DFT results

1. bare Si(100), with buckled dimers (p(2×2)), one impact of a neutral 25 eV Ar atom, incident along the normal, on a line that passes 1.31 Å from Si 0.7 Å below the top and 0.90 Å from Si 1.4 Å below the top, slab at 0 K: r2SCAN+rVV10 on r2SCAN geometries (remark: not checked against measurements; one trajectory, not a mean) reaction energy for initial slab + free projectile → relaxed slab + outgoing species at rest 1.30 eV